Calculated properties

formula; space group; experiment; functional; remark; result
CoNi₇Si₈; Pm, no. 6; -; r²SCAN; -; mean E_vac for a set of vacancies 1.49 eV
Ga₂Te₂S; Imm2, no. 44; -; HSE06; -; "computed minimum vertical gap between the valence and conduction bands 2.43 eV; computed SOC-corrected band gap 2.02 eV"
PtIr₇N₁₆; P1, no. 1; -; r²SCAN; -; E_form 0.35 eV atom⁻¹
SrAu₃In₃; Pmmn, no. 59; -; r2SCAN+rVV10; -; net spin moment 0.00 Bohr magnetons per atom
(100) Li₃CuAg₄ surface; I4/mmm, no. 139; -; the study of adsorption in HSE06+D4 (starting from r2SCAN's structures); -; "HSE06-D4 adsorption energy of COOH -1.31 eV; ΔE_ad(COOH) − ΔE_ad(HCOO) from D4-corrected HSE06 1.43 eV; HSE06-D4 adsorption energy of HCOO -2.74 eV"
AgCuS; Cmcm; density = 6.33 g/cm³ (stromeyerite, calculated from X-ray cell); r²SCAN; -; "volumetric mass density 6.14 g/cm3; E_hull (compound itself excluded from the hull) 17 meV per atom; cohesive energy (E_coh) 3.42 eV atom⁻¹"
(202̄3) α-MnAs surface; P6₃/mmc, no. 194; -; r²SCAN; -; WF 4.36 eV
HoHCl₂; P6₃/mmc, no. 194; -; r2SCAN+rVV10; 4f moments left out; net spin moment 0.00 Bohr magnetons per atom